First-principles data

compound	space group	case	method	remark	ionization potential (IP) [eV]
IrPTe	P21/c	(001) surface, 12.1 Å film	GGA-PBEsol	-	4.77
Ga₂InP₂Sb (010) surface	Imm2	8.2 Å thin film	GGA-PBEsol	-	4.36
strontium metatantalate (010) surface	C2/m	5.8 Å thin film	HSEsol	-	7.52
Ba2HfS2Se2	I4/mmm	(100) surface, 12.3 Å film	LDA	-	4.63
ScYO₄ (010) surface	Cm	8.9 Å thin film	r²SCAN	-	4.37
barytocalcite CaBaC₂O₆ (010) surface	-	10.4 Å thin film	GGA-PBEsol	-	6.11
Sn₂S₃Se	-	Sb incorporated on the Se sublattice (SbSe) in a sheet, 1 of 6 replaced	r²SCAN	doubtful	6.31
hafnia (010) surface	Pmn2₁	10.2 Å thin film	LDA	-	7.98